DFT results

Calculations on electron carriers in chalcopyrite InGaAs₂ with HSE06 + SOC yield a (PF/τ)_max (900 K, abs(S) ≥ 100 μV/K) of 4.3 ×10¹⁰ W/(m K² s). With r²SCAN + SOC, we obtain for holes in CdZnSeS in P3m1 (remark: The undoped crystal's own electrons and holes change the coefficient by 10 μV/K or more up to 10¹⁸ per cm³ at 900 K, and the second set's often at heavier doping and lower temperature too. Those values hang on the gap, and on giving electrons and holes the same relaxation time. r2SCAN usually makes a gap too narrow. HSE06 gives these bands a gap of 1.53 eV) a (PF/τ)_max (300 K, abs(S) ≥ 100 μV/K) of 4.0 ×10¹⁰ W/(m K² s) and a (PF/τ)_max (600 K, abs(S) ≥ 100 μV/K) of 17 ×10¹⁰ W/(m K² s).